Task: estimate the GGA-PBEsol result for RuPbTeO6 [P312] (+2% biaxial strain in the (0001) plane, other dimensions held).
Answer: wavenumber of the lowest-lying optical phonon at the Brillouin zone centre (negative if imaginary) 68.21 1/cm

Task: estimate the r2SCAN+SOC result for Cd3Pt4In [I4/mmm] (remark: doubtful: it includes the strain energy of another functional's geometry).
Answer: E_f -0.40 eV atom⁻¹